{"formula": "La6O8(O2)", "sg": "P21/c", "xc": "r2SCAN", "net magnetic moment [μB per atom]": 0.00}
{"formula": "In₃Ni₂Sc₄Si", "sg": "No. 10", "xc": "r2SCAN", "density [g/cm³]": 5.91, "energy above competing phases [meV/atom]": 38, "cohesive energy [eV/atom]": 4.36, "states at Fermi level [per eV per atom]": 0.43}
{"formula": "Mn7B3", "sg": "P63mc", "xc": "r2SCAN", "largest atomic moment [μB]": 2.87, "magnetisation [T]": 0.81, "size of the spin polarisation at Fermi level [%]": 17, "lead of parallel spins over the best other order [meV per magnetic atom]": -69}
{"formula": "Zn₄SiN₄", "sg": "No. 62", "xc": "r2SCAN", "density [g/cm³]": 4.81, "energy above competing phases [meV/atom]": 72, "cohesive energy [eV/atom]": 3.67}
{"formula": "CoInSn2", "sg": "C2/m", "xc": "PET-OMat, harmonic, on a structure that the potential relaxed and DFT didn't", "lowest optical phonon at Γ (negative if imaginary) by a learned potential [cm⁻¹]": 52, "highest phonon at Γ without the LO shift by a learned potential [cm⁻¹]": 198, "lowest phonon among the waves that double the cell (negative if imaginary) by a learned potential [cm⁻¹]": 34, "most imaginary phonon (negative, or 0 if there is none) by a learned potential [cm⁻¹]": 0, "top of the phonon spectrum by a learned potential [cm⁻¹]": 207, "mean phonon frequency by a learned potential [cm⁻¹]": 121}
{"formula": "P₂S₇", "sg": "No. 2", "xc": "diffusion Monte Carlo on cohesion (with LDA's fixed nodes, against r2SCAN+rVV10)", "correction by diffusion Monte Carlo to the cohesive energy [eV per atom]": -0.27}
{"formula": "(0 0 1) Fe₂YB₂ surface", "sg": "No. 139", "xc": "PBEsol", "surface energy [J/m²]": 2.05}
{"formula": "TiMnTe₂", "sg": "No. 59", "xc": "r2SCAN+rVV10", "formation energy [eV per atom]": -0.65}
{"formula": "AlHf₆P₂", "sg": "No. 62", "xc": "r2SCAN+rVV10", "formation energy [eV per atom]": -0.77}
{"formula": "MgScPS", "sg": "No. 62", "xc": "r2SCAN+rVV10", "bulk modulus [GPa]": 87}
{"formula": "Hf₃ScN₅", "sg": "No. 8", "xc": "r2SCAN", "volume [Å³ per atom]": 12.8}
{"formula": "Ti₂Mg₃O₆", "sg": "No. 12", "xc": "r2SCAN+U", "bulk modulus [GPa]": 172}